First-principles data

PBE0-D3(BJ) on r2SCAN+rVV10 geometries run on hydrogenated amorphous silicon nitride (a-SiN:H, 20 at.% H, Si₄₄N₆₂H₂₆ supercell), reaction Si-H + H2S → Si-SH + H2 of one molecule with one Si-H bond, cleavage of one 1.47 Å bond chosen for a low-lying transition state, between an attacked Si bonded to 1 H and 3 N and a leaving H bonded to 1 Si (remark: the glass is a bond-switching model) finished: theoretical Γ-point band gap of the cell before the molecule is introduced = 5.73 eV, theoretical zone-center band gap of the supercell with the intact molecule next to the reaction site = 5.83 eV, theoretical zone-centre energy gap of the cell at the reaction's saddle point = 5.41 eV, theoretical Eg(Γ) of the product cell = 5.63 eV
rev-vdW-DF2 run on reaction SiHOH* → OH* + SiH* on Ru/Si-terminated CsCl-type RuSi(110) (remark: not checked against measurements) finished: ΔEr (each adsorbed species calculated separately) = 0.84 eV